With r2SCAN+D3(BJ), we obtain for HgBr (mercury(I) bromide) (I4/mmm) (+1.12% shear strain between [110] and [001]) a hole effective mass mh* harmonically averaged over directions of 0.787 m0, a strain energy of 0.097 meV per atom and a τ of 0.092 GPa.